Simulation summary

Task: estimate the DD-r²SCANH with spin-orbit coupling result for monoclinic InBiS<sub>3</sub> in P2<sub>1</sub>/m, No. 11.
Answer: excess of the least direct gap over the band gap by DD-r2SCANH 0.10 eV

Q: What does DD-r²SCANH with spin-orbit coupling give for orthorhombic VNbO<sub>5</sub> in Pnma, No. 62?
A: The excess of the least direct gap over the band gap by DD-r2SCANH is 0.04 eV.